{"formula": "melt-quenched amorphous InGaZnO₄ (quench rate 3 K/ps)", "case": "O atom (bonded to 2 In, 1 Ga and 1 Zn; 3.74 Å from the defect) at an O vacancy (charge +2; the missing O was bonded to 2 In, 1 Ga and 1 Zn; nearest metals In at 2.3 Å, Zn at 2.4 Å, In at 2.4 Å, Ga at 2.7 Å and Zn at 3.2 Å)", "xc": "HSE06 on r²SCAN geometries", "remark": "such values missed their lab check; a learned potential made the glass", "quadrupole coupling C_Q of ¹⁷O [MHz]": 4.18}
{"formula": "amorphous indium gallium zinc oxide with an atomic ratio of In:Ga:Zn = 1:1:2", "case": "O atom (bonded to 1 In and 2 Zn; 3.43 Å from the defect) at an O vacancy (charge +2; the missing O was bonded to 2 Ga and 1 Zn; nearest metals Ga at 2.1 Å, Zn at 2.4 Å, Zn at 3.1 Å, Ga at 3.2 Å and Zn at 3.5 Å)", "xc": "HSE06 on r²SCAN geometries", "remark": "such values missed their lab check; a learned potential made the glass", "quadrupole coupling C_Q of ¹⁷O [MHz]": 4.37}
{"formula": "amorphous Ga₂O₃ (a-Ga₂O₃)", "case": "O atom (bonded to 3 Ga; 2.69 Å from the defect) at an O vacancy (charge 0; the missing O was bonded to 3 Ga; nearest metals Ga at 1.6 Å, Ga at 1.6 Å, Ga at 1.9 Å, Ga at 3.4 Å and Ga at 3.5 Å)", "xc": "HSE06 on r²SCAN geometries", "remark": "such values missed their lab check; a learned potential made the glass", "quadrupole coupling C_Q of ¹⁷O [MHz]": 6.86}
{"formula": "amorphous indium gallium zinc oxide with an atomic ratio of In:Ga:Zn = 10:1:1", "case": "O atom (bonded to 3 In and 1 Zn; 3.27 Å from the defect) at an O vacancy (charge 0; the missing O was bonded to 2 In and 1 Zn; nearest metals In at 1.7 Å, In at 1.9 Å, Zn at 2.1 Å, In at 3.4 Å and In at 3.5 Å)", "xc": "HSE06 on r²SCAN geometries", "remark": "such values missed their lab check; a learned potential made the glass; it may ionize in a larger cell", "quadrupole coupling C_Q of ¹⁷O [MHz]": 2.24}
{"formula": "amorphous indium gallium zinc oxide with an atomic ratio of In:Ga:Zn = 2:2:1", "case": "O atom (bonded to 2 In and 1 Zn; 3.06 Å from the defect) at interstitial H (charge +1; as a hydroxyl; nearest metals Ga at 2.4 Å, Zn at 2.6 Å, In at 2.7 Å, Ga at 2.8 Å and In at 2.9 Å)", "xc": "LAK on r²SCAN geometries", "remark": "such values missed their lab check; a learned potential made the glass", "quadrupole coupling C_Q of ¹⁷O [MHz]": 3.10}
{"formula": "amorphous indium gallium zinc oxide with an atomic ratio of In:Ga:Zn = 2:1:3", "case": "O atom (bonded to 2 In and 1 Ga; 2.71 Å from the defect) at an O vacancy (charge 0; the missing O was bonded to 2 In and 2 Zn; nearest metals Zn at 1.6 Å, In at 1.7 Å, In at 2.4 Å, Zn at 2.4 Å and Zn at 3.7 Å)", "xc": "DFT-r2SCAN", "remark": "such values missed their lab check; a learned potential made the glass", "quadrupole coupling C_Q of ¹⁷O [MHz]": 3.68, "field-gradient asymmetry η": 0.33}
{"formula": "amorphous indium gallium oxide with an atomic In:Ga ratio of 1:1", "case": "O atom (bonded to 3 Ga; 2.96 Å from the defect) at an O vacancy holding two H (charge 0; as two H on metals; the missing O was bonded to 1 In and 2 Ga; nearest metals Ga at 1.9 Å, Ga at 2.0 Å, In at 2.2 Å, In at 3.2 Å and Ga at 3.2 Å)", "xc": "LAK on r²SCAN geometries", "remark": "such values missed their lab check; a learned potential made the glass", "quadrupole coupling C_Q of ¹⁷O [MHz]": 5.27}
{"formula": "amorphous indium gallium zinc oxide with an atomic ratio of In:Ga:Zn = 2:1:2", "case": "O atom (bonded to 1 In, 1 Ga and 1 Zn at 1.82 to 2.15 Å), undefected host, quenched structure no. 4", "xc": "DFT-r2SCAN", "remark": "such values missed their lab check; a learned potential made the glass", "quadrupole coupling C_Q of ¹⁷O [MHz]": 6.04, "field-gradient asymmetry η": 0.18}
{"formula": "amorphous indium gallium oxide with an atomic In:Ga ratio of 1:5", "case": "O atom (bonded to 2 In and 1 Ga; 2.92 Å from the defect) at an O vacancy (charge 0; the missing O was bonded to 2 In and 2 Ga; nearest metals In at 2.0 Å, In at 2.0 Å, Ga at 2.1 Å, Ga at 2.5 Å and Ga at 3.1 Å)", "xc": "HSE06 on r²SCAN geometries", "remark": "such values missed their lab check; a learned potential made the glass", "quadrupole coupling C_Q of ¹⁷O [MHz]": 5.39}
{"formula": "amorphous Ga-Zn oxide (Ga:Zn = 2:1)", "case": "O atom (bonded to 1 Ga and 2 Zn at 1.81 to 1.94 Å), defect-free, quenched sample 2", "xc": "r²SCAN with semicore states", "remark": "such values missed their lab check; a learned potential made the glass", "quadrupole coupling C_Q of ¹⁷O [MHz]": -3.94}
{"formula": "amorphous indium gallium zinc oxide with an atomic ratio of In:Ga:Zn = 1:4:1", "case": "O atom (bonded to 2 In and 2 Ga; 3.58 Å from the defect) at an O vacancy holding two H (charge +2; as one H on metal and a hydroxyl; the missing O was bonded to 1 In and 2 Ga; nearest metals Ga at 1.6 Å, Ga at 2.0 Å, In at 2.6 Å, Ga at 3.2 Å and Ga at 3.3 Å)", "xc": "LAK on r²SCAN geometries", "remark": "such values missed their lab check; a learned potential made the glass", "quadrupole coupling C_Q of ¹⁷O [MHz]": 1.52}
{"formula": "amorphous indium gallium zinc oxide with an atomic ratio of In:Ga:Zn = 1:3:6", "case": "O atom (bonded to 4 Zn; to 1 Ga and 3 Zn without the defect; 2.65 Å from the defect) at an O vacancy (charge +2; the missing O was bonded to 1 Ga and 3 Zn; nearest metals Zn at 2.0 Å, Zn at 2.5 Å, Zn at 2.7 Å, Ga at 2.8 Å and Ga at 3.1 Å)", "xc": "DFT-r2SCAN", "remark": "such values missed their lab check; a learned potential made the glass; includes a lasting rearrangement of the glass", "quadrupole coupling C_Q of ¹⁷O [MHz]": -2.66, "field-gradient asymmetry η": 0.45}
{"formula": "amorphous indium gallium zinc oxide with an atomic ratio of In:Ga:Zn = 2:1:1", "case": "O atom (bonded to 1 In, 1 Ga and 2 Zn; 2.81 Å from the defect) at interstitial H (charge -1; as a hydroxyl; nearest metals In at 2.6 Å, Zn at 2.6 Å, In at 2.6 Å, In at 2.6 Å and Zn at 2.7 Å)", "xc": "HSE06 on r²SCAN geometries", "remark": "such values missed their lab check; a learned potential made the glass; it may ionize in a larger cell; metals trap two of the electrons, and in HSE06 such forms are almost never as stable as charge +1", "quadrupole coupling C_Q of ¹⁷O [MHz]": 2.32}
{"formula": "amorphous indium gallium zinc oxide with an atomic ratio of In:Ga:Zn = 1:2:1", "case": "O atom (bonded to 3 Ga at 1.85 to 2.01 Å), undefected host, quenched structure no. 3", "xc": "LAK on r²SCAN geometries", "remark": "such values missed their lab check; a learned potential made the glass", "quadrupole coupling C_Q of ¹⁷O [MHz]": 5.01}
{"formula": "amorphous gallium zinc oxide with an atomic Ga:Zn ratio of 1:2", "case": "O atom (bonded to 1 Ga and 3 Zn at 1.85 to 2.17 Å), undefected host, quenched structure no. 2", "xc": "HSE06 on r²SCAN geometries", "remark": "such values missed their lab check; a learned potential made the glass", "quadrupole coupling C_Q of ¹⁷O [MHz]": 2.48}
{"formula": "amorphous indium zinc oxide with an atomic In:Zn ratio of 1:1", "case": "O atom (bonded to 3 In; to 2 In and 2 Zn without the defect; 2.15 Å from the defect) at an O vacancy (charge +2; the missing O was bonded to 2 In and 1 Zn; nearest metals In at 2.0 Å, In at 2.1 Å, Zn at 2.8 Å, Zn at 3.3 Å and Zn at 3.5 Å)", "xc": "HSE06 on r²SCAN geometries", "remark": "such values missed their lab check; a learned potential made the glass", "quadrupole coupling C_Q of ¹⁷O [MHz]": 6.48}
{"formula": "amorphous indium gallium zinc oxide with an atomic ratio of In:Ga:Zn = 3:2:1", "case": "O atom (bonded to 1 In, 1 Ga and 1 Zn; to 2 In, 1 Ga and 1 Zn without the defect; 3.35 Å from the defect) at interstitial H (charge -1; as H on metal; nearest metals In at 1.7 Å, Zn at 2.8 Å, In at 3.1 Å, Ga at 3.2 Å and Ga at 3.2 Å)", "xc": "HSE06 on r²SCAN geometries", "remark": "such values missed their lab check; a learned potential made the glass; usually not the lowest form at this charge; the sign means little, as η is near 1", "quadrupole coupling C_Q of ¹⁷O [MHz]": -3.28}
{"formula": "amorphous indium gallium zinc oxide with an atomic ratio of In:Ga:Zn = 4:2:3", "case": "O atom (bonded to 4 In; to 3 In and 1 Zn without the defect; 3.96 Å from the defect) at an O vacancy holding two H (charge +2; as one H on metal and a hydroxyl; the missing O was bonded to 2 In and 2 Ga; nearest metals Ga at 1.8 Å, Ga at 2.2 Å, In at 2.4 Å, In at 2.5 Å and Zn at 3.5 Å)", "xc": "LAK on r²SCAN geometries", "remark": "such values missed their lab check; a learned potential made the glass", "quadrupole coupling C_Q of ¹⁷O [MHz]": -2.11}
{"formula": "amorphous indium gallium zinc oxide with an atomic ratio of In:Ga:Zn = 5:1:6", "case": "O atom (bonded to 4 In; 2.99 Å from the defect) at an O vacancy (charge +2; the missing O was bonded to 3 In; nearest metals In at 2.3 Å, In at 2.5 Å, In at 3.0 Å, In at 3.2 Å and In at 3.3 Å)", "xc": "LAK on r²SCAN geometries", "remark": "such values missed their lab check; a learned potential made the glass; includes a lasting rearrangement of the glass", "quadrupole coupling C_Q of ¹⁷O [MHz]": 1.94}
{"formula": "amorphous In-Zn oxide (In:Zn = 5:1)", "case": "O atom (bonded to 3 In at 2.07 to 2.09 Å), defect-free, quenched sample 2", "xc": "r²SCAN with semicore states", "remark": "such values missed their lab check; a learned potential made the glass", "quadrupole coupling C_Q of ¹⁷O [MHz]": 4.52}
{"formula": "amorphous indium gallium zinc oxide with an atomic ratio of In:Ga:Zn = 2:3:1", "case": "O atom (bonded to 2 In and 1 Ga; 1.66 Å from the defect) at interstitial H (charge -1; as a hydroxyl; nearest metals Zn at 2.4 Å, In at 2.5 Å, In at 2.5 Å, In at 2.6 Å and In at 2.9 Å)", "xc": "HSE06 on r²SCAN geometries", "remark": "such values missed their lab check; a learned potential made the glass; metals trap two of the electrons, and in HSE06 such forms are almost never as stable as charge +1; includes a lasting rearrangement of the glass", "quadrupole coupling C_Q of ¹⁷O [MHz]": 4.59}